Relaxed structures from a DFT study of Cu on Si's site at the 30° Shockley partial in Si (Fd-3m)

They can include metastable forms and reference structures, such as a clean host or a free molecule. Learned potentials proposed many of the starting structures, and made any amorphous part.

The defect in the perfect supercell (CuSi575, charge +1), relaxed in r2SCAN:
576
Lattice="20.0042 -18.8602 0 20.0042 18.8602 0 0 0 15.3993" pbc="T T T"
Si 22.225 -15.722 0.001
Si 22.223 -13.365 0.005
Si 17.782 -12.575 0
Si 24.446 -12.582 0.009
Si 17.781 -10.217 0.002
Si 24.441 -10.225 0.014
Si 13.336 -9.432 -0.001
Si 20.005 -9.43 0.006
Si 26.664 -9.442 0.022
Si 13.337 -7.073 0
Si 20.006 -7.072 0.006
Si 26.649 -7.088 0.03
Si 15.56 -6.287 0.003
Si 22.231 -6.287 0.009
Si 8.891 -3.932 -0.001
Si 15.56 -3.929 0.003
Si 22.23 -3.93 0.006
Si 11.114 -3.146 0.001
Si 17.783 -3.142 0.004
Si 24.453 -3.146 0.004
Si 11.114 -0.788 0.003
Si 17.782 -0.784 0.004
Si 24.452 -0.788 0.001
Si 6.667 -0.007 0.001
Si 13.336 -0.002 0.004
Si 20.005 0.001 0.003
Si 6.664 2.349 0.005
Si 13.335 2.357 0.007
Si 20.003 2.358 0.002
Si 8.886 3.13 0.009
Si 15.556 3.147 0.004
Si 22.226 3.142 -0.001
Si 8.881 5.485 0.015
Si 15.553 5.507 0.004
Si 11.104 6.258 0.02
Si 17.777 6.289 0
Si 11.097 8.608 0.034
Si 13.311 9.403 0.026
Si 13.197 11.744 -0.001
Si 28.872 -6.308 0.051
Si 18.892 -15.719 1.922
Si 18.891 -13.361 1.925
Si 25.555 -13.368 1.935
Si 14.448 -12.576 1.921
Si 21.114 -12.576 1.929
Si 14.448 -10.217 1.923
Si 21.112 -10.219 1.932
Si 27.773 -10.229 1.947
Si 10.002 -9.433 1.921
Si 16.671 -9.43 1.927
Si 23.334 -9.433 1.938
Si 10.003 -7.075 1.922
Si 16.672 -7.072 1.928
Si 23.33 -7.077 1.94
Si 12.226 -6.289 1.925
Si 18.895 -6.285 1.932
Si 5.556 -3.934 1.92
Si 12.226 -3.931 1.926
Si 18.894 -3.927 1.931
Si 25.566 -3.934 1.928
Si 32.23 -3.95 1.899
Si 27.793 -3.153 1.921
Si 34.447 -3.15 1.905
Si 7.779 -3.148 1.923
Si 14.449 -3.144 1.928
Si 21.117 -3.143 1.93
Si 1.108 -0.79 1.918
Si 7.778 -0.791 1.926
Si 14.448 -0.786 1.93
Si 21.116 -0.786 1.928
Si 27.789 -0.796 1.918
Si 34.453 -0.792 1.911
Si 3.332 -0.006 1.922
Si 10.001 -0.007 1.929
Si 16.67 0.002 1.929
Si 23.34 -0.002 1.926
Si 30.018 -0.032 1.896
Si 36.674 -0.003 1.914
Si 10 2.349 1.933
Si 30.014 2.337 1.904
Si 3.331 2.352 1.926
Si 16.669 2.361 1.929
Si 23.338 2.356 1.924
Si 36.674 2.355 1.918
Si 5.554 3.135 1.93
Si 12.223 3.131 1.936
Si 18.891 3.144 1.927
Si 25.561 3.14 1.921
Si 32.231 3.137 1.914
Si 12.221 5.486 1.943
Si 18.89 5.502 1.925
Si 25.56 5.497 1.921
Si 32.23 5.497 1.917
Si 7.773 6.275 1.939
Si 14.441 6.274 1.936
Si 21.113 6.286 1.923
Si 27.783 6.282 1.918
Si 14.44 8.63 1.95
Si 21.111 8.643 1.919
Si 27.783 8.64 1.919
Si 16.654 9.431 1.916
Si 23.334 9.427 1.919
Si 16.614 11.786 1.884
Si 23.333 11.785 1.916
Si 18.856 12.572 1.896
Si 25.558 12.569 1.919
Si 18.883 14.928 1.908
Si 21.11 15.712 1.914
Si 29.982 -7.089 1.974
Si 25.549 -6.29 1.951
Si 32.201 -6.307 1.95
Si 9.99 9.415 1.952
Si 20.004 -16.505 3.846
Si 15.559 -13.36 3.846
Si 17.782 -12.574 3.85
Si 11.114 -10.218 3.845
Si 13.337 -9.431 3.848
Si 8.89 -6.29 3.846
Si 8.891 -3.933 3.848
Si 35.561 -3.929 3.831
Si 4.444 -3.148 3.844
Si 31.117 -3.149 3.824
Si 4.444 -0.791 3.847
Si 31.121 -0.792 3.832
Si 37.786 -0.787 3.839
Si 0 -0.002 3.843
Si 26.677 -0.006 3.845
Si 33.342 -0.002 3.834
Si 26.675 2.352 3.844
Si 33.342 2.356 3.839
Si 22.226 3.142 3.85
Si 28.899 3.131 3.833
Si 35.564 3.143 3.842
Si 22.225 5.5 3.848
Si 28.898 5.492 3.838
Si 17.776 6.289 3.849
Si 24.448 6.283 3.846
Si 31.118 6.283 3.842
Si 17.773 8.647 3.845
Si 24.447 8.641 3.844
Si 19.997 9.431 3.842
Si 26.67 9.426 3.844
Si 19.983 11.786 3.827
Si 26.671 11.783 3.843
Si 15.546 12.574 3.83
Si 22.213 12.572 3.833
Si 22.223 14.928 3.839
Si 17.779 15.716 3.835
Si 22.226 -15.72 3.85
Si 22.224 -13.363 3.854
Si 24.446 -12.578 3.859
Si 17.781 -10.216 3.853
Si 24.444 -10.221 3.863
Si 20.003 -9.43 3.857
Si 26.666 -9.436 3.869
Si 13.338 -7.073 3.851
Si 20.003 -7.073 3.859
Si 26.661 -7.079 3.874
Si 15.562 -6.286 3.854
Si 22.224 -6.287 3.865
Si 28.879 -6.292 3.89
Si 15.56 -3.928 3.854
Si 22.23 -3.93 3.856
Si 28.896 -3.935 3.852
Si 11.114 -3.147 3.851
Si 17.783 -3.14 3.856
Si 24.454 -3.145 3.853
Si 11.114 -0.79 3.854
Si 17.781 -0.781 3.856
Si 24.453 -0.788 3.85
Si 6.667 -0.006 3.851
Si 13.337 -0.004 3.856
Si 20.005 0.001 3.854
Si 6.666 2.351 3.854
Si 13.336 2.352 3.86
Si 20.003 2.358 3.852
Si 8.888 3.136 3.858
Si 15.557 3.141 3.857
Si 8.887 5.492 3.863
Si 15.557 5.498 3.861
Si 11.109 6.277 3.866
Si 11.106 8.633 3.873
Si 13.326 9.422 3.868
Si 13.331 11.775 3.864
Si 32.232 -3.927 5.749
Si 18.894 -15.716 5.771
Si 18.893 -13.359 5.774
Si 25.56 -13.363 5.783
Si 14.449 -12.572 5.771
Si 21.116 -12.574 5.779
Si 14.448 -10.215 5.774
Si 21.115 -10.217 5.782
Si 27.781 -10.22 5.792
Si 10.002 -9.433 5.77
Si 16.672 -9.429 5.777
Si 23.337 -9.432 5.787
Si 10.002 -7.075 5.772
Si 16.674 -7.071 5.781
Si 23.338 -7.075 5.79
Si 30.004 -7.077 5.805
Si 12.225 -6.289 5.775
Si 18.898 -6.285 5.786
Si 25.559 -6.288 5.798
Si 32.221 -6.282 5.773
Si 5.557 -3.933 5.768
Si 12.226 -3.931 5.777
Si 18.896 -3.927 5.781
Si 25.564 -3.931 5.781
Si 7.78 -3.147 5.772
Si 14.448 -3.144 5.779
Si 21.12 -3.143 5.781
Si 27.786 -3.145 5.777
Si 34.453 -3.14 5.755
Si 1.113 -0.786 5.767
Si 7.78 -0.79 5.775
Si 14.448 -0.786 5.782
Si 21.118 -0.786 5.779
Si 27.786 -0.788 5.772
Si 34.455 -0.783 5.759
Si 3.336 -0.002 5.772
Si 10.002 -0.004 5.779
Si 16.669 0.005 5.783
Si 23.342 -0.002 5.776
Si 30.006 0.002 5.755
Si 36.677 0.002 5.763
Si 3.335 2.355 5.775
Si 10.001 2.353 5.782
Si 16.668 2.365 5.786
Si 23.34 2.355 5.774
Si 30.008 2.358 5.762
Si 36.676 2.359 5.767
Si 5.557 3.14 5.779
Si 12.223 3.14 5.784
Si 18.891 3.146 5.777
Si 25.563 3.139 5.771
Si 32.23 3.144 5.763
Si 12.222 5.497 5.79
Si 18.889 5.504 5.776
Si 25.561 5.497 5.77
Si 32.23 5.501 5.768
Si 7.778 6.283 5.787
Si 14.443 6.286 5.786
Si 21.112 6.287 5.772
Si 27.785 6.279 5.765
Si 14.445 8.642 5.792
Si 21.11 8.644 5.769
Si 27.784 8.639 5.768
Si 9.998 9.426 5.795
Si 16.664 9.433 5.772
Si 23.334 9.428 5.768
Si 16.671 11.789 5.753
Si 23.331 11.785 5.76
Si 18.892 12.576 5.759
Si 25.557 12.57 5.765
Si 18.895 14.933 5.759
Si 21.118 15.717 5.765
Si 20.008 -16.5 7.695
Si 22.23 -15.716 7.7
Si 15.561 -13.356 7.695
Si 22.229 -13.359 7.703
Si 17.784 -12.571 7.699
Si 24.451 -12.574 7.707
Si 11.113 -10.216 7.696
Si 17.784 -10.214 7.702
Si 24.452 -10.217 7.711
Si 13.336 -9.43 7.698
Si 20.007 -9.428 7.707
Si 26.674 -9.431 7.717
Si 13.336 -7.073 7.7
Si 20.013 -7.071 7.712
Si 26.681 -7.074 7.721
Si 8.888 -6.29 7.696
Si 15.559 -6.286 7.704
Si 22.24 -6.286 7.719
Si 28.902 -6.286 7.732
Si 8.89 -3.932 7.698
Si 15.561 -3.929 7.704
Si 22.233 -3.93 7.708
Si 28.901 -3.929 7.702
Si 35.571 -3.921 7.676
Si 4.449 -3.144 7.693
Si 11.114 -3.145 7.701
Si 17.783 -3.142 7.705
Si 24.456 -3.146 7.708
Si 31.118 -3.13 7.665
Si 4.448 -0.787 7.696
Si 11.114 -0.787 7.704
Si 17.783 -0.783 7.705
Si 24.453 -0.788 7.703
Si 31.121 -0.776 7.679
Si 37.792 -0.781 7.687
Si 0.005 0.003 7.692
Si 6.67 -0.002 7.7
Si 13.336 0.001 7.706
Si 20.006 0.001 7.703
Si 26.676 -0.005 7.7
Si 33.344 0.007 7.682
Si 6.669 2.356 7.704
Si 13.335 2.36 7.71
Si 20.004 2.359 7.702
Si 26.674 2.354 7.697
Si 33.344 2.363 7.688
Si 8.891 3.142 7.707
Si 22.227 3.143 7.699
Si 28.895 3.142 7.688
Si 35.566 3.148 7.691
Si 15.553 3.155 7.713
Si 8.891 5.499 7.711
Si 15.552 5.519 7.719
Si 22.225 5.501 7.697
Si 28.895 5.5 7.693
Si 11.112 6.288 7.714
Si 17.777 6.291 7.702
Si 24.449 6.284 7.695
Si 31.118 6.286 7.693
Si 11.112 8.646 7.719
Si 17.776 8.648 7.7
Si 24.447 8.642 7.694
Si 13.331 9.44 7.715
Si 20 9.432 7.696
Si 26.671 9.425 7.693
Si 13.348 11.795 7.68
Si 20.011 11.788 7.682
Si 26.668 11.783 7.693
Si 15.565 12.583 7.677
Si 22.232 12.574 7.688
Si 22.232 14.931 7.688
Si 17.789 15.723 7.683
Si 18.898 -15.712 9.62
Si 18.896 -13.355 9.624
Si 25.564 -13.359 9.632
Si 14.449 -12.572 9.62
Si 21.12 -12.571 9.628
Si 14.449 -10.215 9.623
Si 21.12 -10.214 9.632
Si 27.79 -10.215 9.64
Si 10.001 -9.433 9.621
Si 16.672 -9.429 9.627
Si 23.345 -9.429 9.637
Si 10 -7.075 9.622
Si 16.672 -7.072 9.629
Si 23.361 -7.073 9.648
Si 12.223 -6.288 9.625
Si 18.895 -6.285 9.632
Si 32.246 -6.261 9.597
Si 5.557 -3.932 9.62
Si 12.225 -3.93 9.626
Si 18.895 -3.927 9.63
Si 25.572 -3.932 9.635
Si 32.239 -3.907 9.58
Si 27.797 -3.151 9.633
Si 7.78 -3.145 9.623
Si 14.448 -3.144 9.628
Si 21.119 -3.143 9.631
Si 34.463 -3.13 9.598
Si 1.118 -0.782 9.616
Si 7.781 -0.787 9.625
Si 14.448 -0.785 9.63
Si 21.117 -0.785 9.628
Si 27.79 -0.791 9.625
Si 34.461 -0.774 9.603
Si 3.34 0.002 9.621
Si 10.004 0 9.629
Si 16.67 0.003 9.63
Si 23.34 -0.001 9.627
Si 30.008 0.004 9.605
Si 36.683 0.008 9.611
Si 3.337 2.359 9.624
Si 10.003 2.359 9.632
Si 16.669 2.362 9.632
Si 23.339 2.357 9.624
Si 30.009 2.362 9.614
Si 36.68 2.365 9.615
Si 5.56 3.144 9.628
Si 12.225 3.149 9.635
Si 18.892 3.146 9.627
Si 25.562 3.141 9.621
Si 32.231 3.146 9.613
Si 12.223 5.51 9.641
Si 18.891 5.504 9.627
Si 25.56 5.499 9.621
Si 32.23 5.504 9.618
Si 7.782 6.288 9.636
Si 14.436 6.319 9.649
Si 21.114 6.287 9.623
Si 27.784 6.283 9.619
Si 21.113 8.645 9.621
Si 27.783 8.641 9.62
Si 10.006 9.436 9.645
Si 16.665 9.443 9.627
Si 23.336 9.429 9.619
Si 16.692 11.797 9.59
Si 23.335 11.786 9.618
Si 18.909 12.582 9.606
Si 25.559 12.57 9.62
Si 18.906 14.937 9.605
Si 21.127 15.721 9.613
Si 30.031 -7.067 9.657
Si 25.596 -6.288 9.658
Si 14.431 8.695 9.66
Si 20.01 -16.496 11.545
Si 22.233 -15.713 11.549
Si 15.562 -13.355 11.545
Si 17.785 -12.571 11.549
Si 11.113 -10.218 11.546
Si 13.336 -9.431 11.548
Si 13.336 -7.073 11.55
Si 8.889 -6.289 11.547
Si 8.891 -3.932 11.548
Si 35.594 -3.907 11.514
Si 4.447 -3.145 11.545
Si 31.134 -3.13 11.508
Si 4.447 -0.787 11.547
Si 31.128 -0.768 11.528
Si 37.798 -0.773 11.534
Si 0.011 0.007 11.541
Si 26.676 -0.004 11.548
Si 33.349 0.008 11.528
Si 26.674 2.354 11.546
Si 33.345 2.367 11.537
Si 22.227 3.143 11.549
Si 28.897 3.137 11.542
Si 35.569 3.147 11.541
Si 22.226 5.501 11.548
Si 28.896 5.497 11.544
Si 24.448 6.285 11.546
Si 31.118 6.284 11.544
Si 17.776 8.65 11.55
Si 24.448 8.642 11.545
Si 20 9.432 11.545
Si 26.671 9.427 11.545
Si 19.997 11.789 11.542
Si 26.671 11.785 11.545
Si 13.347 11.931 11.546
Si 15.586 12.599 11.508
Si 22.223 12.573 11.544
Si 22.227 14.93 11.542
Si 17.806 15.733 11.528
Si 22.231 -13.356 11.553
Si 24.455 -12.572 11.557
Si 17.784 -10.214 11.552
Si 24.456 -10.214 11.562
Si 20.007 -9.429 11.555
Si 26.686 -9.43 11.569
Si 20.008 -7.072 11.556
Si 26.728 -7.074 11.594
Si 15.559 -6.287 11.553
Si 22.233 -6.286 11.561
Si 28.992 -6.292 11.626
Si 15.56 -3.929 11.553
Si 22.232 -3.929 11.556
Si 28.919 -3.937 11.561
Si 11.114 -3.145 11.551
Si 17.782 -3.142 11.554
Si 24.455 -3.145 11.556
Si 11.114 -0.787 11.553
Si 17.782 -0.784 11.554
Si 24.453 -0.788 11.551
Si 6.67 -0.001 11.55
Si 13.336 0 11.555
Si 20.005 0.001 11.553
Si 6.67 2.358 11.553
Si 13.335 2.359 11.557
Si 20.004 2.359 11.552
Si 8.893 3.146 11.557
Si 15.555 3.15 11.556
Si 8.894 5.506 11.561
Si 15.554 5.511 11.559
Si 11.116 6.302 11.566
Si 17.778 6.292 11.551
Si 11.115 8.669 11.577
Si 13.31 9.529 11.601
Si 32.288 -3.979 13.358
Si 34.472 -3.133 13.433
Si 18.898 -15.715 13.471
Si 18.894 -13.357 13.474
Si 25.556 -13.366 13.483
Si 14.449 -12.575 13.471
Si 21.118 -12.573 13.478
Si 14.448 -10.216 13.473
Si 21.117 -10.216 13.481
Si 27.769 -10.231 13.499
Si 10.001 -9.433 13.471
Si 16.671 -9.43 13.476
Si 23.342 -9.431 13.485
Si 10.002 -7.075 13.472
Si 16.672 -7.072 13.477
Si 23.345 -7.074 13.484
Si 12.225 -6.289 13.475
Si 18.895 -6.286 13.48
Si 25.574 -6.289 13.492
Cu 32.23 -6.298 13.461
Si 5.557 -3.932 13.47
Si 12.226 -3.93 13.476
Si 18.895 -3.928 13.479
Si 25.568 -3.932 13.48
Si 27.793 -3.151 13.477
Si 7.78 -3.146 13.473
Si 14.448 -3.144 13.478
Si 21.118 -3.143 13.479
Si 1.111 -0.787 13.468
Si 7.78 -0.789 13.475
Si 14.448 -0.786 13.479
Si 21.117 -0.786 13.478
Si 27.788 -0.793 13.471
Si 34.461 -0.77 13.451
Si 3.335 -0.003 13.472
Si 10.002 -0.003 13.478
Si 16.67 0.002 13.478
Si 23.34 -0.002 13.475
Si 30.012 -0.015 13.461
Si 36.686 0.005 13.46
Si 30.011 2.35 13.466
Si 3.333 2.354 13.475
Si 10.001 2.356 13.481
Si 16.668 2.362 13.479
Si 23.339 2.356 13.474
Si 36.678 2.363 13.466
Si 5.556 3.137 13.479
Si 12.224 3.143 13.482
Si 18.892 3.145 13.476
Si 25.561 3.14 13.471
Si 32.231 3.139 13.465
Si 12.222 5.503 13.486
Si 18.89 5.503 13.475
Si 25.56 5.498 13.471
Si 32.23 5.499 13.468
Si 7.777 6.273 13.489
Si 14.439 6.301 13.48
Si 21.113 6.287 13.472
Si 27.783 6.282 13.469
Si 21.112 8.644 13.47
Si 27.783 8.641 13.47
Si 14.433 8.667 13.485
Si 9.993 9.407 13.515
Si 16.66 9.437 13.472
Si 23.335 9.428 13.47
Si 16.644 11.794 13.456
Si 23.334 11.786 13.468
Si 18.876 12.575 13.465
Si 25.558 12.571 13.47
Si 18.891 14.932 13.461
Si 21.116 15.716 13.466
Si 30.068 -7.11 13.612
Si 31.151 -3.231 15.33
Si 15.453 12.567 15.339
Si 20.002 -16.507 15.396
Si 15.558 -13.362 15.395
Si 11.114 -10.218 15.395
Si 8.89 -6.29 15.397
Si 28.907 -3.951 15.394
Si 35.543 -3.937 15.373
Si 4.444 -3.148 15.395
Si 4.444 -0.791 15.397
Si 31.136 -0.836 15.361
Si 37.782 -0.792 15.388
Si 26.675 -0.005 15.396
Si 33.344 -0.015 15.381
Si 33.341 2.35 15.388
Si 26.673 2.353 15.395
Si 28.897 3.136 15.39
Si 35.564 3.138 15.392
Si 22.225 5.5 15.397
Si 28.896 5.496 15.393
Si 24.448 6.284 15.395
Si 31.118 6.283 15.393
Si 17.774 8.646 15.394
Si 24.448 8.642 15.394
Si 19.997 9.43 15.394
Si 26.671 9.427 15.394
Si 19.992 11.787 15.386
Si 26.671 11.784 15.394
Si 22.219 12.572 15.391
Si 22.224 14.928 15.391
Si 17.77 15.709 15.382
Si 20.002 18.855 15.392
